Computed values

When InGa5Al2P6Sb2 (space group Fmm2) is calculated with LDA, the direction-averaged hole mass m_h (harmonic mean) is 0.166 m₀.
When Al2 As1 Ca1 Ga1 (space group P3m1, trigonal) is calculated with LDA, the calculated VBM–CBM gap is 0.00 eV.
We ran GGA-PBE on a sheet of 4H-SnS2 (space group P63mc) (1 layer) and found that its IP is 7.06 eV. Experiment gives SnS2 (P-3m1) an ionisation energy of 6.44 eV (single crystal, 300 K, slight surface contamination, possible band bending, XPS).
We ran GGA-PBEsol on a (100) slab of ordered Ba0.8Sr0.2 (about 11 Å thick ({210} on the underlying cubic axes), with La for the outermost Ba) and found that its workfunction is 2.64 eV.
We ran GGA-PBE on the Al3 As2 N1(100) surface (space group I-4m2, tetragonal) (5.6 Å film) and found that its mean nearest-neighbour (NN) spacing is 2.168 Å, its film thickness t from the outermost nuclear positions is 4.574 Å and its minimum interatomic distance is 1.891 Å.
We ran GGA-PBE on the ordered Sn0.5Si0.5C(11-20) surface (space group R3m, rhombohedral) (10.0 Å film) and found that its IP is 4.98 eV.
When the Te1 Zn1(110) surface (6.4 Å film) is calculated with PET-OMAD-S (machine-learned potential), the surface energy is 0.34 J m⁻². As measured, it has a surface energy of 0.56 J/m² ((110) face, fracture energy, fracture experiments).
When the neutral oxygen interstitial in rock-salt SnSe (32-atom cell, from the pure elements) is calculated with GGA-PBEsol (remark: doubtful), the formation energy is -1.06 eV.
When Co1 Cr1 Cu1 (space group Imm2, orthorhombic) is calculated with GGA-PBEsol, the cell parameter a is 2.479 Å, the length of lattice vector b is 3.496 Å, the cell parameter along the c axis is 7.402 Å, the crystal density is 9.033 g/cm^3, the mean nearest-neighbour (NN) spacing is 2.431 Å and the minimum interatomic distance is 2.425 Å.
We ran GLLB-SC on SnGeSi4 (space group Imm2) (remark: doubtful) and found that its average electron effective mass is 0.27 m₀.
When C2 Li4 N1 P3 (space group Amm2, orthorhombic) is calculated with LDA (remark: doubtful), the average electron effective mass is 0.13 m₀.
We ran GGA-PBE on the ordered Hf0.5Zr0.5Si(010) surface (space group Pmc21, orthorhombic) (10.6 Å film) and found that its N(E) within ~0.2 eV of E_F is 0.666 states/eV per atom.
When the (100) surface plane of anhydrite II (CaSO4) (10.5 Å film) is calculated with LDA, the calculated VBM–CBM gap is 5.57 eV.
We ran r²SCAN on a two-dimensional crystal of Mo1 S2 Se2 Ta1 and found that its mean nearest-neighbour (NN) spacing is 2.468 Å, its vertical distance between the top and bottom atoms is 3.414 Å, its cell parameter a is 3.342 Å, its length of lattice vector b is 5.784 Å, its average distance from Se to its 3 nearest neighbors is 2.574 Å and its average distance from S to its 3 nearest neighbors is 2.431 Å.
We ran GGA-PBE on C1 Ge1 Sn2 (space group R3m, rhombohedral) and found that its cell parameter a is 3.965 Å and its cell parameter along the c axis is 20.14 Å.
When the monoclinic LiYO2(010) surface (space group P21/c, monoclinic) (9.1 Å film) is calculated with GGA-PBEsol, the surface energy is 1.39 J m⁻².